Calculated properties

gaseous Sc(allyl)2, name: bis(allyl)scandium by ωB97M-V//ωB97X-D3(BJ) (remark: not checked against measurements; a ground state's spin is unsure) -> EA (adiabatic) 0.41 eV
gaseous Mo(CO)5(PMe3), name: pentacarbonyl(trimethylphosphine)molybdenum by r2SCAN-D4//ωB97X-D3(BJ) (remark: not checked against measurements) -> adiabatic electron affinity for forming the anion as weakly bound fragments 0.42 eV, anion VDE (anion is a weakly bound complex of fragments) 2.29 eV
gaseous LaH(OiPr), name: hydrido(isopropoxo)lanthanum by ωB97M-V//ωB97X-D3(BJ) (remark: not checked against measurements) -> EA (adiabatic) 0.66 eV
gaseous Rh(NMe2)2, name: bis(dimethylamido)rhodium by B2GP-PLYP-D3(BJ)//ωB97X-D3(BJ) (remark: not checked against measurements; a ground state's spin is unsure; this method's vertical and adiabatic electronic energies are in an impossible order, so at least one is poor) -> EA (adiabatic) 0.86 eV
gaseous Htriaz, name: 1,3-diisopropyltriazene by CCSD(T)//ωB97X-D3(BJ) (remark: more diffuse functions might bind the anion more; the ion is at best metastable) -> EA (adiabatic) -0.61 eV
gaseous Hf(NHtBu)(OMe)3, name: (tert-butylamido)trimethoxohafnium by B2GP-PLYP-D3(BJ)//ωB97X-D3(BJ) (remark: not checked against measurements; the ion is at best metastable) -> EA (adiabatic) -0.64 eV, vertical detachment energy of the anion 0.31 eV
gaseous V(vinyl)3, name: trivinylvanadium by ωB97M-V//ωB97X-D3(BJ) (remark: not checked against measurements) -> AEA with rearrangement upon electron attachment 1.22 eV
gaseous AuCl, name: gold monochloride by r2SCAN-D4//ωB97X-D3(BJ) -> EA (adiabatic) 2.27 eV
gaseous TiCl4(AsH3), name: (arsine)tetrachlorotitanium by ωB97M-V//ωB97X-D3(BJ) (remark: not checked against measurements; unsure, as CCSD(T) disagrees) -> adiabatic electron affinity for forming the anion as weakly bound fragments 3.23 eV, anion VDE (anion is a weakly bound complex of fragments) 3.64 eV
gaseous Ni(PH3), name: (phosphine)nickel by r2SCAN-D4//ωB97X-D3(BJ) (remark: not checked against measurements; the double hybrid and the other functionals disagree; another form is lower in this method; this method's vertical and adiabatic electronic energies are in an impossible order, so at least one is poor) -> adiabatic electron affinity for forming the anion as weakly bound fragments 0.07 eV
gaseous ScCl3(NCMe), name: (acetonitrile)trichloroscandium by ωB97M-V//ωB97X-D3(BJ) (remark: not checked against measurements) -> AEA with rearrangement upon electron attachment 1.44 eV, vertical photodetachment energy of the anion in its rearranged form 3.37 eV
gaseous MnCp(CO)2(NCMe), name: (acetonitrile)dicarbonyl(cyclopentadienyl)manganese by r2SCAN-D4//ωB97X-D3(BJ) (remark: not checked against measurements; the double hybrid and the other functionals disagree; the ion may have a lower form) -> adiabatic electron affinity for forming the anion as weakly bound fragments 0.76 eV
gaseous AlCl3(PMe3), name: trichloro(trimethylphosphine)aluminium by CCSD(T)//ωB97X-D3(BJ) (remark: not checked against measurements; the ion is at best metastable; a dipole-bound anion wouldn't show in this basis) -> adiabatic electron affinity for forming the anion as weakly bound fragments 0.07 eV
gaseous Hf(allyl)(NMe2)2, name: (allyl)bis(dimethylamido)hafnium by ωB97M-V//ωB97X-D3(BJ) (remark: not checked against measurements) -> EA (adiabatic) 0.46 eV
gaseous Ru(CO)4(NCMe), name: (acetonitrile)tetracarbonylruthenium by B2GP-PLYP-D3(BJ)//ωB97X-D3(BJ) (remark: not checked against measurements; the ion may have a lower form) -> adiabatic electron affinity for forming the anion as weakly bound fragments 1.50 eV
gaseous MnEt(CO)4, name: tetracarbonyl(ethyl)manganese by ωB97M-V//ωB97X-D3(BJ) (remark: not checked against measurements; far from the other functionals) -> AEA with rearrangement upon electron attachment 1.28 eV
gaseous MnCp(CO)2(CNMe), name: dicarbonyl(cyclopentadienyl)(methyl isocyanide)manganese by r2SCAN-D4//ωB97X-D3(BJ) (remark: not checked against measurements; the ion is at best metastable; a dipole-bound anion wouldn't show in this basis) -> EA (adiabatic) 0.16 eV
gaseous Ga(NH2)(NHtBu)2, name: amidobis(tert-butylamido)gallium by B2GP-PLYP-D3(BJ)//ωB97X-D3(BJ) (remark: not checked against measurements; the ion is at best metastable) -> EA (adiabatic) -0.15 eV, vertical detachment energy of the anion 0.96 eV
gaseous Fe(C2H4)(CO)3, name: tricarbonyl(ethylene)iron by B2GP-PLYP-D3(BJ)//ωB97X-D3(BJ) (remark: not checked against measurements; a ground state's spin is unsure; spin-contaminated; this method's vertical and adiabatic electronic energies are in an impossible order, so at least one is poor) -> EA (adiabatic) 2.03 eV
gaseous Ti(NMe2)2(SMe), name: bis(dimethylamido)(methanethiolato)titanium by ωB97M-V//ωB97X-D3(BJ) (remark: not checked against measurements) -> EA (adiabatic) 0.57 eV
gaseous Cr(CO)4(PMe3), name: tetracarbonyl(trimethylphosphine)chromium by PBE0-D3(BJ)//ωB97X-D3(BJ) (remark: not checked against measurements) -> EA (adiabatic) 1.59 eV, vertical detachment energy of the anion 1.99 eV
gaseous InH3(AsH3), name: (arsine)trihydridoindium by PBE0-D3(BJ)//ωB97X-D3(BJ) (remark: not checked against measurements) -> AEA with rearrangement upon electron attachment 0.65 eV, vertical photodetachment energy of the anion in its rearranged form 2.40 eV
gaseous RhO2, name: rhodium dioxide by ωB97M-V//ωB97X-D3(BJ) -> EA (adiabatic) 2.73 eV
gaseous CoCp(PMe3), name: (cyclopentadienyl)(trimethylphosphine)cobalt by B2GP-PLYP-D3(BJ)//ωB97X-D3(BJ) (remark: not checked against measurements; spin-contaminated; an electronic state is unsure; more diffuse functions might bind the anion more; the ion is at best metastable; a dipole-bound anion wouldn't show in this basis) -> EA (adiabatic) -0.60 eV
gaseous Mo(MeCp)2, name: bis(methylcyclopentadienyl)molybdenum by PBE0-D3(BJ)//ωB97X-D3(BJ) -> EA (adiabatic) 0.42 eV
gaseous Mo(CO)6, name: hexacarbonylmolybdenum by PBE0-D3(BJ)//ωB97X-D3(BJ) -> EA (adiabatic) 0.60 eV